DFT results

an isolated neutral Cr–Rb atom pair (lowest electronic state found, relative to the separated-atom limit) was studied in scalar-relativistic LDA (remark: not checked against measurements), where its interaction energy (0.6 Å apart) equals 845.2 eV, its interaction energy (0.7 Å apart) equals 506.0 eV, its interaction energy (0.8 Å apart) equals 307.4 eV, its interaction energy (0.9 Å apart) equals 188.2 eV, its interaction energy (1 Å apart) equals 119.5 eV and its interaction energy (1.1 Å apart) equals 77.07 eV.
Within scalar-relativistic PBE0, an isolated neutral Be–Au atom pair (lowest electronic state found, relative to the separated-atom limit) (remark: not checked against measurements) is found to have an interaction energy (0.15 Å apart) of 9144.1 eV, an interaction energy (0.2 Å apart) of 5056.9 eV, an interaction energy (0.25 Å apart) of 3108.7 eV, an interaction energy (0.3 Å apart) of 2047.8 eV, an interaction energy (0.35 Å apart) of 1398.6 eV and an interaction energy (0.4 Å apart) of 978.7 eV.